{"formula": "tetragonal InPt2La2", "sg": "P4/mbm, #127", "xc": "r²SCAN", "enthalpy of formation [eV atom⁻¹]": -1.16}
{"formula": "hexagonal lithium niobite", "sg": "P6_3/mmc, #194", "xc": "HSE", "enthalpy of formation [eV atom⁻¹]": -2.49}
{"formula": "monoclinic GaInAu2", "sg": "P2_1/m, #11", "xc": "r²SCAN", "enthalpy of formation [eV atom⁻¹]": -0.23}
{"formula": "MgMnB2O5", "sg": "P-1", "xc": "r²SCAN+U", "enthalpy of formation [eV atom⁻¹]": -2.68}
{"formula": "trigonal Hg4MgTe5", "sg": "P3m1, #156", "xc": "r²SCAN+rVV10", "enthalpy of formation [eV atom⁻¹]": -0.32}
{"formula": "cubic ZnCd24Hg7Se32", "sg": "P-43m, #215", "xc": "r²SCAN+rVV10", "enthalpy of formation [eV atom⁻¹]": -0.62}
{"formula": "orthorhombic BiBa4S2", "sg": "Cmcm, #63", "xc": "DFT-LDA", "enthalpy of formation [eV atom⁻¹]": -1.57}
{"formula": "orthorhombic CrLiGeO4", "sg": "Imma, #74", "xc": "r²SCAN+U+rVV10", "enthalpy of formation [eV atom⁻¹]": -2.24}